First-principles data

[r²SCAN] IrAl [Pm-3m], free-standing 1.47 nm diameter [100] nanowire, 38 atoms per repeat, as Al19Ir19, 300 K, current along the wire (remark: not checked against measurements): ballistic Landauer conductance = 15.2 G₀, Sharvin conductance per unit cross section GSh/A = 0.690 ×10¹⁵ S/m², bulk-normalized ballistic conductance per area = 2.14, σ/σ_bulk (same constant τ) = 1.79
[PBEsol on rescaled r2SCAN geometries] hexagonal Ru [P63/mmc], suspended 0.44 nm diameter [2-1-10]-oriented nanowire, longitudinal transport at 300 K, 3 atoms per period (remark: not checked against measurements): ballistic Landauer conductance = 3.17 G₀, Sharvin conductance per unit cross section GSh/A = 1.65 ×10¹⁵ S/m², bulk-normalized ballistic conductance per area = 1.13, σ/σ_bulk (same constant τ) = 0.603, majority-spin ballistic conductance fraction G_maj/(G_maj + G_min) = 38 %